## Al3InP4 [P-43m], neutral P interstitial, 32-atom cell
r2SCAN meta-GGA results
remark: doubtful: the moment doesn't fit the electron count, so bands are partly filled on this k-mesh
net magnetic moment of the simulation cell (spin only): 0.884 Bohr magnetons
maximum atom-resolved spin moment: 0.096 Bohr magnetons

## Ba2TiPbO6 [Fm-3m], N_O center, 16.7% N substitution
GGA-PBE results
net magnetic moment of the simulation cell (spin only): 1 Bohr magnetons
maximum atom-resolved spin moment: 0.629 Bohr magnetons

## ordered MgS0.25Te0.75 [P3m1], neutral V_Mg center (site 2 of 4), 32-atom supercell
PBE+D3(BJ) results
remark: doubtful: the moment doesn't fit the electron count, so bands are partly filled on this k-mesh
net magnetic moment of the simulation cell (spin only): 0.609 Bohr magnetons
maximum atom-resolved spin moment: 0.095 Bohr magnetons

## monoclinic hafnium oxide, Cu_Hf center, 12.5% Cu substitution
PBEsol+U results
net magnetic moment of the simulation cell (spin only): 1.05 Bohr magnetons
maximum atom-resolved spin moment: 0.452 Bohr magnetons

## TiSiC2 [P3m1], neutral C vacancy (site 2 of 6), 36-atom cell
GGA-PBEsol results
remark: doubtful: the moment doesn't fit the electron count, so bands are partly filled on this k-mesh
net magnetic moment of the simulation cell (spin only): 1.043 Bohr magnetons
maximum atom-resolved spin moment: 0.089 Bohr magnetons

## LaCu2InO4 [C2/m], N_O center (2-fold site), (001) biaxial strain ε∥ = +2% (ordered-cell indexing), 25% N
GGA-PBE results
net magnetic moment of the simulation cell (spin only): 1 Bohr magnetons
maximum atom-resolved spin moment: 0.320 Bohr magnetons

## ZnPtF6 [R-3], Mn_Zn center, 1 of 4 replaced
PBE+U results
remark: doubtful
net magnetic moment of the simulation cell (spin only): 5 Bohr magnetons
maximum atom-resolved spin moment: 4.454 Bohr magnetons

## Cs2Ge2Br3I3 [Cm], neutral Br vacancy (next to 1 Ge), 30-atom cell
PBE+D3(BJ) results
remark: doubtful
net magnetic moment of the simulation cell (spin only): 0.328 Bohr magnetons
maximum atom-resolved spin moment: 0.119 Bohr magnetons

## ordered AlP0.25As0.5Sb0.25 [R3m], neutral Al_Sb center, 32-atom supercell
MS2 results
remark: doubtful
net magnetic moment of the simulation cell (spin only): 0.218 Bohr magnetons
maximum atom-resolved spin moment: 0.018 Bohr magnetons

## BaMn2Sb2 [I4/mmm], La substituting for Ba, 1 in 5
TPSS results
remark: doubtful
net magnetic moment of the simulation cell (spin only): 0.350 Bohr magnetons
maximum atom-resolved spin moment: 3.628 Bohr magnetons

## ordered AgGa0.5Al0.5S2 [I-4], Co_Ga center, 1 of 5 replaced
r2SCAN meta-GGA results
net magnetic moment of the simulation cell (spin only): 4 Bohr magnetons
maximum atom-resolved spin moment: 2.493 Bohr magnetons

## open-framework silicon (Si24) [Cmcm], neutral V_Si center (site 1 of 3), 36-atom supercell
DFT-LDA results
remark: doubtful: the moment doesn't fit the electron count, so bands are partly filled on this k-mesh
net magnetic moment of the simulation cell (spin only): 0.683 Bohr magnetons
maximum atom-resolved spin moment: 0.433 Bohr magnetons

## ordered Al0.5Ga0.5N [P3m1], neutral V_Al center (site 2 of 2), 32-atom supercell
GGA-PBEsol results
remark: doubtful: the moment doesn't fit the electron count, so bands are partly filled on this k-mesh
net magnetic moment of the simulation cell (spin only): 2.103 Bohr magnetons
maximum atom-resolved spin moment: 0.434 Bohr magnetons

## KZn2BO3Cl2 [R32], S_Cl center, 1 of 8 replaced
GGA-PBEsol results
net magnetic moment of the simulation cell (spin only): 1.001 Bohr magnetons
maximum atom-resolved spin moment: 0.478 Bohr magnetons

## ordered W0.5Mo0.5SSe [P-6m2], neutral S_Mo center, 24-atom supercell
DFT-LDA results
remark: doubtful: the moment doesn't fit the electron count, so bands are partly filled on this k-mesh
net magnetic moment of the simulation cell (spin only): 0.511 Bohr magnetons
maximum atom-resolved spin moment: 0.105 Bohr magnetons

## Rb3Cr2Cl9 [P6_3/mmc], neutral V_Cl center (5-fold site), 28-atom supercell
DFT-LDA results
net magnetic moment of the simulation cell (spin only): 13 Bohr magnetons
maximum atom-resolved spin moment: 3.901 Bohr magnetons

## InFe3O6 [R3], neutral V_O center (site 2 of 2), 40-atom supercell
PBE+U results
net magnetic moment of the simulation cell (spin only): 20 Bohr magnetons
maximum atom-resolved spin moment: 4.168 Bohr magnetons

## LaYNb2O8 [C2], Zr_Nb center (site 2 of 2), 10% Zr substitution
r2SCAN+rVV10 results
net magnetic moment of the simulation cell (spin only): 0.996 Bohr magnetons
maximum atom-resolved spin moment: 0.238 Bohr magnetons

## CuAlSiSe4 [I-4], neutral V_Al center, 35-atom supercell
GGA-PBE results
net magnetic moment of the simulation cell (spin only): 1 Bohr magnetons
maximum atom-resolved spin moment: 0.097 Bohr magnetons

## zinc-blende germanium carbide, P_C center, 6.25% P substitution
DFT-LDA results
remark: doubtful
net magnetic moment of the simulation cell (spin only): 0.000 Bohr magnetons
maximum atom-resolved spin moment: 0.000 Bohr magnetons

## manganese(II,III) oxide [I4_1/amd], B_O center, 1 of 16 replaced
r2SCAN meta-GGA results
remark: not the ground state
net magnetic moment of the simulation cell (spin only): 49 Bohr magnetons
maximum atom-resolved spin moment: 3.976 Bohr magnetons

## ordered AlP0.5As0.5 [P-4m2], Ge_P center, 12.5% Ge substitution
DFT-LDA results
remark: doubtful
net magnetic moment of the simulation cell (spin only): 0.174 Bohr magnetons
maximum atom-resolved spin moment: 0.076 Bohr magnetons

## ordered MoS0.5SeTe0.5 [P3m1], Br_Se center (site 1 of 2), 1 of 8 replaced
r2SCAN+D3(BJ) results
remark: doubtful
net magnetic moment of the simulation cell (spin only): 0.186 Bohr magnetons
maximum atom-resolved spin moment: 0.045 Bohr magnetons

## manganese sulfide [I-4m2], neutral N_i center, 32-atom supercell
r2SCAN meta-GGA results
net magnetic moment of the simulation cell (spin only): 1 Bohr magnetons
maximum atom-resolved spin moment: 4.129 Bohr magnetons